H atom in an interstitial position near the boundary between monoclinic HfO2(001) and amorphous SiO2, in monoclinic-phase HfO2 at 2.3 Å from interface 2, the +1 state bonding to 1 O and the -1 state to 2 Hf by hybrid DFT (HSE06) (remark: one site in one model; this method missed its lab check) → Fermi contact coupling of 1H at the atom carrying the most spin, charge state 0 1076.4 MHz
an O vacancy with added 2 H near the interface of amorphous SiO2 on amorphous InGaZnO4 (model 2), 1.8 Å into the amorphous SiO2 from interface 2 by hybrid DFT (HSE06) (remark: one site in one model; this method missed its lab check) → Fermi contact coupling of 1H at the atom carrying the most spin, charge state +1 556.9 MHz
H interstitial near the amorphous HfO2/monolayer WSe2 interface, 0.3 Å into the monolayer WSe2 from interface 1, bonded to 1 O at charge +1, bonded to 1 Hf at charge -1 by HSE06+D3(BJ) (remark: one site in one model; this method missed its lab check) → Fermi contact coupling of 1H at the atom carrying the most spin, charge state 0 561.3 MHz
interstitial H near the interface of amorphous Al2O3 on β-Ga2O3(-201), on the a-Al2O3 side, 1.2 Å from interface 2, bonds: 1 O at charge +1, 1 Ga at charge -1 by hybrid DFT (HSE06) (remark: one site in one model; this method missed its lab check) → Fermi contact coupling of 1H at the atom carrying the most spin, charge state 0 1111.2 MHz
interstitial H near the interface of SiO2 on Si(001) under 1.5% biaxial compression, on the a-SiO2 side, 5.7 Å from interface 1, bonds: 1 O at charge +1, 1 Si at charge -1 by hybrid DFT (HSE06) (remark: one site in one model; this method missed its lab check) → Fermi contact coupling of 1H at the atom carrying the most spin, charge state 0 1467.6 MHz
V_O with 2 added H near the a-HfO2/a-InGaZn4O7 interface, 0.2 angstroms inside the HfO2 (amorphous) from interface 1 by hybrid DFT (HSE06) (remark: one site in one model; this method missed its lab check) → Fermi contact coupling of 1H at the atom carrying the most spin, charge state +1 364.2 MHz
oxygen-vacancy–hydrogen complex near the interface of an amorphous HfO2 film on amorphous InGaZnO4, 5.7 angstroms inside the HfO2 (amorphous) from interface 1 by hybrid DFT (HSE06) (remark: one site in one model; this method missed its lab check) → Fermi contact coupling of 1H at the atom carrying the most spin, charge state +2 764.9 MHz
interstitial H atom in the vicinity of the a-HfO2/a-In2O3 interface, on the a-HfO2 side, 0.5 Å from interface 2, bonds: 1 O at charge +1, 2 In at charge -1 by hybrid DFT (HSE06) (remark: one site in one model; this method missed its lab check) → Fermi contact coupling of 1H at the atom carrying the most spin, charge state 0 982.5 MHz
interstitial H near the interface of orthorhombic Hf0.5Zr0.5O2(100) on amorphous Al2O3, 2.5 Å into the amorphous Al2O3 from interface 2, bonded to 1 O at charge +1, bonded to 2 Al at charge -1 by hybrid DFT (HSE06) (remark: one site in one model; this method missed its lab check) → Fermi contact coupling of 1H at the atom carrying the most spin, charge state 0 1114.8 MHz
near-interface O vacancy with both H and F added, for a-Al2O3 on a-InGaZn4O7, 0.2 angstroms inside the Al2O3 (amorphous) from interface 1 by hybrid DFT (HSE06) (remark: one site in one model; this method missed its lab check) → Fermi contact coupling of 1H at the atom carrying the most spin, charge state +1 940.7 MHz